Calculations on Nb6VRu5 (Cmmm) with r²SCAN yield a permittivity at 633 nm (ε1) of 4.1 and a permittivity at 633 nm (ε2) of 37.
With r2SCAN+rVV10, we obtain for La$_{2}$Y$_{2}$CSb$_{2}$ (I4/mmm) a permittivity at 633 nm (ε1) of 6.9 and a permittivity at 633 nm (ε2) of 7.2.
Calculations on NbPd$_{2}$Zn$_{3}$ (P4/mmm) with r²SCAN yield a permittivity at 633 nm (ε1) of -8.8 and a permittivity at 633 nm (ε2) of 18.
Calculations on NiPt2O6 (P-31m) with r2SCAN+U yield a permittivity at 633 nm (ε1) of 5.0 and a permittivity at 633 nm (ε2) of 3.1.